First-principles data

Compound & Space group & System & Functional & Remark & Result \\
\hline
HfNb2CN2 & P3m1, No. 156 & +6.75% shear strain between [1-100] and [0001] & MACE-MPA-0 (machine-learned potential) & - & energy relative to the unstrained cell 28.74 meV/atom; shear stress 12.21 GPa \\
WMo2 & P-3m1, No. 164 & +1.2% uniaxial strain along [0001] & EAM (force field) & - & energy relative to the unstrained cell 2.276 meV/atom; uniaxial stress, positive in tension 3.802 GPa \\
ordered Na0.5Li0.5Cl & P4/mmm, No. 123 & -4.5% biaxial strain in the (001) plane & PET-MAD-S 1.6 (machine-learned potential) & - & energy relative to the unstrained cell 21.25 meV/atom; mean in-plane stress, positive in tension -4.335 GPa \\
rock-salt SnP & - & -4.5% uniaxial strain along [001], other dimensions held & GGA-PBEsol & doubtful & energy relative to the unstrained cell 29.25 meV/atom \\
CoPd2Ni & P4/mmm, No. 123 & -1.5% biaxial strain in the (110) plane & EAM (force field) & - & energy relative to the unstrained cell 4.794 meV/atom; mean in-plane stress, positive in tension -3.893 GPa \\
tetragonal SrC2 & I4/mmm & -3% uniaxial strain along [110] & PET-OMAD-S (machine-learned potential) & - & energy relative to the unstrained cell 5.159 meV/atom; uniaxial stress, positive in tension -3.167 GPa \\
ordered Mg0.5Cd0.5S0.5Se0.5 & R3m, No. 160 & +2.4% uniaxial strain along [0001] & vdW-DF & - & energy relative to the unstrained cell 3.034 meV/atom; uniaxial stress, positive in tension 1.469 GPa \\
NaBiTi2O6 & C2/m, No. 12 & -2% biaxial strain in the (100) plane & CHGNet 0.3.0 (machine-learned potential) & - & energy relative to the unstrained cell 4.421 meV/atom; mean in-plane stress, positive in tension -2.263 GPa \\
ordered Zr0.5Ti0.5S1.5Se0.5 & P3m1, No. 156 & +2% uniaxial strain along [11-20], other dimensions held & r²SCAN+D3(BJ) & - & energy relative to the unstrained cell 3.281 meV/atom; uniaxial stress, positive in tension 2.612 GPa \\
PdPtGe & Amm2, No. 38 & +3.6% shear strain between [010] and [001] & PET-MAD-S 1.6 (machine-learned potential) & - & energy relative to the unstrained cell 1.255 meV/atom; shear stress 0.759 GPa \\
ordered As2Se1.5S1.5 & - & 2D form, +2% uniaxial strain along a shortest lattice vector & GGA-PBE & - & energy relative to the unstrained cell -0.019 meV/atom; uniaxial stress, positive in tension 0.087 N/m \\
ordered In0.5Al0.5As0.875Sb0.125 & Pm, No. 6 & -1% biaxial strain in the (001) plane & MACE-MPA-0 (machine-learned potential) & - & energy relative to the unstrained cell 1.085 meV/atom; mean in-plane stress, positive in tension -0.652 GPa \\
MnCo3 & P4/mmm & +1% biaxial strain in the (001) plane & MACE-MPA-0 (machine-learned potential) & - & energy relative to the unstrained cell 0.997 meV/atom; mean in-plane stress, positive in tension 1.431 GPa \\
ZrSnGe4Si2O16 & Cm & -2.4% uniaxial strain along [001] & rigid-ion Morse (force field) & doubtful: the cell isn't fully relaxed & energy relative to the unstrained cell 6.100 meV/atom; uniaxial stress, positive in tension -8.267 GPa \\
ordered Si0.5Ge0.25Sn0.25 & Pm, No. 6 & +4.5% biaxial strain in the (010) plane & GGA-PBE & - & energy relative to the unstrained cell 38.98 meV/atom; mean in-plane stress, positive in tension 5.141 GPa \\
ordered Ge0.375Si0.625 & Cm, No. 8 & +3% uniaxial strain along [100], other dimensions held & PET-OMAD-S (machine-learned potential) & - & energy relative to the unstrained cell 8.729 meV/atom; uniaxial stress, positive in tension 4.386 GPa \\
ordered CuIn0.5Ga0.5Se2 & I-4, No. 82 & +4.5% uniaxial strain along [001], other dimensions held & PET-OMat-S (machine-learned potential) & - & energy relative to the unstrained cell 11.13 meV/atom; uniaxial stress, positive in tension 3.231 GPa \\
ordered Ge0.5Si0.5O2 & Cmmm, No. 65 & -0.5% biaxial strain in the (100) plane & GGA-PBE & - & energy relative to the unstrained cell 1.033 meV/atom; mean in-plane stress, positive in tension -3.265 GPa \\
CdZn5S3Se3 & P3m1 & +0.75% shear strain between [1-100] and [11-20] & Stillinger-Weber (force field) & - & energy relative to the unstrained cell 0.141 meV/atom; shear stress 0.280 GPa \\
AlIn5As6 & Cm, No. 8 & -1% uniaxial strain along [010] & PBE+D3(BJ) & - & energy relative to the unstrained cell 0.581 meV/atom; uniaxial stress, positive in tension -0.708 GPa \\
TiSiO4 & Cmmm, No. 65 & -1.5% biaxial strain in the (001) plane & PET-MAD-S 1.6+D3(BJ) (machine-learned potential) & - & energy relative to the unstrained cell 6.130 meV/atom; mean in-plane stress, positive in tension -7.511 GPa \\
SrTiO3 & R3m & +0.75% biaxial strain in the (11-20) plane & GGA-PBE & - & energy relative to the unstrained cell 0.958 meV/atom; mean in-plane stress, positive in tension 1.947 GPa \\
ordered Sn0.2Si0.8C & P3m1, No. 156 & +1.5% biaxial strain in the (11-20) plane, other dimensions held & GFN1-xTB (tight binding) & - & energy relative to the unstrained cell 7.768 meV/atom; mean in-plane stress, positive in tension 6.894 GPa \\
ordered W0.5Mo0.5SSe & - & 2D form, +0.8% uniaxial strain along a shortest lattice vector & PET-MAD-S 1.6+D3(BJ) (machine-learned potential) & - & energy relative to the unstrained cell 0.778 meV/atom; uniaxial stress, positive in tension 0.985 N/m \\